detailed balance with unit sticking on optB88-vdW//rev-vdW-DF2 predicts that PH₃ adsorbed on the Rh (211) facet (remark: the same calculation in rev-vdW-DF2 missed its lab check on binding energies) has a log10 of the thermal desorption rate constant k_des in s⁻¹ at 200 °C of -1.9, a log10 of the thermal desorption rate constant k_des in s⁻¹ at 300 °C of 1.1 and a log10 of the thermal desorption rate constant k_des in s⁻¹ at 400 °C of 3.1.
detailed balance with unit sticking on optB88-vdW//rev-vdW-DF2 gives CH₄ adsorbed on the Ru (101̄5) facet (remark: the same calculation in rev-vdW-DF2 missed its lab check on binding energies) a log10 of the thermal desorption rate constant k_des in s⁻¹ at 200 °C of 10.8, a log10 of the thermal desorption rate constant k_des in s⁻¹ at 300 °C of 11.2 and a log10 of the thermal desorption rate constant k_des in s⁻¹ at 400 °C of 11.5.
detailed balance with unit sticking on r2SCAN+rVV10//rev-vdW-DF2 gives SiCl₃N(CH₃)₂ on the Si-terminated (110) surface of Mo₅Si₃ (remark: the same calculation in rev-vdW-DF2 missed its lab check on binding energies) a log10 of the thermal desorption rate constant k_des in s⁻¹ at 200 °C of 11.5, a log10 of the thermal desorption rate constant k_des in s⁻¹ at 300 °C of 12.5 and a log10 of the thermal desorption rate constant k_des in s⁻¹ at 400 °C of 13.1.
detailed balance with unit sticking on r2SCAN+rVV10//rev-vdW-DF2 gives CH₂CHC(O)CHCHCCH adsorbed on the Mo (110) facet (remark: the same calculation in rev-vdW-DF2 missed its lab check on binding energies) a log10 of the thermal desorption rate constant k_des in s⁻¹ at 200 °C of -63.8, a log10 of the thermal desorption rate constant k_des in s⁻¹ at 300 °C of -48.9 and a log10 of the thermal desorption rate constant k_des in s⁻¹ at 400 °C of -38.5.
detailed balance with unit sticking on optB88-vdW//rev-vdW-DF2 gives SiHF₃ on Ni-terminated δ-Ni₂Si(100), axes b < a < c (remark: the same calculation in rev-vdW-DF2 missed its lab check on binding energies; some starts fell apart, so it may be short-lived) a log10 of the thermal desorption rate constant k_des in s⁻¹ at 200 °C of 6.1, a log10 of the thermal desorption rate constant k_des in s⁻¹ at 300 °C of 7.9 and a log10 of the thermal desorption rate constant k_des in s⁻¹ at 400 °C of 9.0.
detailed balance with unit sticking on r2SCAN+rVV10//rev-vdW-DF2 predicts that CH₂NH on the Si-terminated (110) surface of Mo₃Si (remark: the same calculation in rev-vdW-DF2 missed its lab check on binding energies) has a log10 of the thermal desorption rate constant k_des in s⁻¹ at 200 °C of -0.2, a log10 of the thermal desorption rate constant k_des in s⁻¹ at 300 °C of 2.9 and a log10 of the thermal desorption rate constant k_des in s⁻¹ at 400 °C of 5.1.
detailed balance with unit sticking on RPBE//rev-vdW-DF2 gives AlH₃ on the Al-terminated (110) surface of Al₃Ta (remark: the same calculation in rev-vdW-DF2 missed its lab check on binding energies) a log10 of the thermal desorption rate constant k_des in s⁻¹ at 200 °C of -1.3, a log10 of the thermal desorption rate constant k_des in s⁻¹ at 300 °C of 1.8 and a log10 of the thermal desorption rate constant k_des in s⁻¹ at 400 °C of 4.0.
detailed balance with unit sticking on RPBE//rev-vdW-DF2 gives AlHCl₂ on the mixed aluminum/scandium-terminated Al₃Sc (111) surface (remark: the same calculation in rev-vdW-DF2 missed its lab check on binding energies) a log10 of the thermal desorption rate constant k_des in s⁻¹ at 200 °C of 6.3, a log10 of the thermal desorption rate constant k_des in s⁻¹ at 300 °C of 8.0 and a log10 of the thermal desorption rate constant k_des in s⁻¹ at 400 °C of 9.2.
detailed balance with unit sticking on RPBE//rev-vdW-DF2 gives SiCl₂/C54-TiSi₂(131) (Si/Ti-terminated, axis convention a < b < c) (remark: the same calculation in rev-vdW-DF2 missed its lab check on binding energies; some starts fell apart, so it may be short-lived) a log10 of the thermal desorption rate constant k_des in s⁻¹ at 200 °C of -8.8, a log10 of the thermal desorption rate constant k_des in s⁻¹ at 300 °C of -4.3 and a log10 of the thermal desorption rate constant k_des in s⁻¹ at 400 °C of -1.1.
detailed balance with unit sticking on r2SCAN+rVV10//rev-vdW-DF2 gives AlH₃ on the mixed aluminum/rhodium-terminated RhAl (110) surface (remark: the same calculation in rev-vdW-DF2 missed its lab check on binding energies) a log10 of the thermal desorption rate constant k_des in s⁻¹ at 200 °C of -23.3, a log10 of the thermal desorption rate constant k_des in s⁻¹ at 300 °C of -16.6 and a log10 of the thermal desorption rate constant k_des in s⁻¹ at 400 °C of -11.9.
detailed balance with unit sticking on rev-vdW-DF2 gives SiH3OC(CH3)(CHC(CH3)(O)) adsorbed on Sc/Si-terminated ScSi(010) (axes c < a < b) (remark: this method missed its lab check on binding energies; the program warned about an electronic state; a lower, chelated state may have been missed) a log10 of the thermal desorption rate constant k_des in s⁻¹ at 200 °C of -17.5, a log10 of the thermal desorption rate constant k_des in s⁻¹ at 300 °C of -10.9 and a log10 of the thermal desorption rate constant k_des in s⁻¹ at 400 °C of -6.3.
detailed balance with unit sticking on rev-vdW-DF2 predicts that PF₃ bound to the (001) face of β-Mo₂N terminated by both molybdenum and nitrogen (remark: this method missed its lab check on binding energies; some starts fell apart, so it may be short-lived) has a log10 of the thermal desorption rate constant k_des in s⁻¹ at 200 °C of 1.4, a log10 of the thermal desorption rate constant k_des in s⁻¹ at 300 °C of 4.0 and a log10 of the thermal desorption rate constant k_des in s⁻¹ at 400 °C of 5.8.